First-principles data

When KHS (P21/m) (-1.2% biaxial strain in the (001) plane) is calculated with DFT-r2SCAN, the calculated Eg^dir is 3.938 eV.